| compound | space group | functional | result | expt. |
|---|---|---|---|---|
| orthorhombic EuYCo₂O₆ | Pmc2₁, #26 | DFT-r2SCAN | ρ_calc 7.24 g/cc; E_hull (compound itself excluded from the hull) 2 meV atom⁻¹; crystal binding energy relative to isolated atoms 5.71 eV/atom | - |
| FeBrCl | Pmn21 | r2SCAN+U+rVV10 | ρ_calc 4.17 g/cc; E_hull (compound itself excluded from the hull) 40 meV atom⁻¹ | - |
| LiCr4MoS8 | P2/m | DFT-r2SCAN | ρ_calc 3.88 g/cc; E_hull (compound itself excluded from the hull) 47 meV atom⁻¹; crystal binding energy relative to isolated atoms 4.24 eV/atom | - |
| YSc3(BO3)4 | R32 | DFT-r2SCAN | ρ_calc 3.53 g/cc; E_hull (compound itself excluded from the hull) 18 meV atom⁻¹; crystal binding energy relative to isolated atoms 7.03 eV/atom | - |
| hexagonal LaPtAu | P6₃/mmc, #194 | DFT-r2SCAN | ρ_calc 12.52 g/cc; E_hull (compound itself excluded from the hull) 58 meV atom⁻¹; crystal binding energy relative to isolated atoms 5.32 eV/atom; DOS at the Fermi level 0.51 per eV per atom | - |
| orthorhombic NH₃BH₃ | Cmc2₁, #36 | r2SCAN+D4 | ρ_calc 0.85 g/cc; E_hull (compound itself excluded from the hull) 52 meV atom⁻¹ | NH3BH3 (tetragonal (high-temperature), I4mm): density 0.74 g/cm³ (from X-ray cell) |
| rhombohedral H₃B₇O₉ | R3, #146 | DFT-PBE | ρ_calc 0.72 g/cc; crystal binding energy relative to isolated atoms 6.00 eV/atom | - |
| tetragonal MnGaAsTe | P-4m2, #115 | DFT-r2SCAN | ρ_calc 5.21 g/cc; E_hull (compound itself excluded from the hull) 251 meV atom⁻¹; crystal binding energy relative to isolated atoms 3.07 eV/atom; DOS at the Fermi level 0.18 per eV per atom | - |